Computed values

1. Pd2NiAu3Sn6 (C2/m), (110) surface, 12.1 Å film: SOGGA vacuum work function 4.36 eV
2. MoCo₃Si₃Ge (No. 1): WC (remark: doubtful: it includes the strain energy of another functional's geometry) E_f -0.37 eV atom⁻¹
3. YPd₄Sb₂ (No. 136), neutral antimony monovacancy, 28-atom cell, μi = μi(pure element): PBEsol formation enthalpy 2.10 eV
4. ordered Rb₀.₅Li₀.₅Cl (No. 129): r2SCAN+rVV10 E_f -2.21 eV atom⁻¹
5. Ti₂Sn₃SSe₉ (No. 1), substitutional phosphorus impurity at the selenium site (site 6 of 9), on 1 of 18 sublattice sites: N12 (remark: doubtful: it includes the strain energy of another functional's geometry) substitution energy 1.64 eV
6. In₃Ga₄Sb₇ (No. 1), neutral indium monovacancy (site 2 of 3), 28-atom cell, μi = μi(pure element): HSE06 (remark: doubtful: it includes the strain energy of another functional's geometry) formation enthalpy 2.98 eV
7. MgCu₂SnTe₄ (No. 111), neutral copper monovacancy, 32-atom cell, μi = μi(pure element): HSE06 (remark: doubtful: it includes the strain energy of another functional's geometry) formation enthalpy 1.19 eV
8. W₇Ag (No. 65), (100)-oriented surface, 4.7 Å thin film: HSE06 (remark: doubtful: it includes the strain energy of another functional's geometry) surface energy σ 3.51 J/m²
9. chalcopyrite cadmium germanium arsenide (No. 122), substitutional silicon impurity at the arsenic site, on 1 of 16 sublattice sites: r2SCAN substitution energy 1.42 eV
10. IrGe₄ (No. 152), substitutional yttrium impurity at the iridium site, on 1 of 6 sublattice sites: rMS-RPBEl (remark: doubtful: it includes the strain energy of another functional's geometry) substitution energy 1.77 eV
11. Ca₂RuAlO₆ (No. 225): r2SCAN (remark: not the ground state) average volume per atom 10.9 Å^3/atom
12. La₆AgIn₅ (No. 65), (100)-oriented surface, 8.2 Å thin film: PBEsol surface energy σ 0.86 J/m²